- CdZnSe2 in R3m, (11-20) surface, 6.2 Å film: DFT-PBEsol ionization energy 5.66 eV
- trigonal Ca₂BaP₂ in P3̄m1, (101̄1) surface plane, slab thickness = 14.5 Å: DFT (LDA) ionization energy 3.50 eV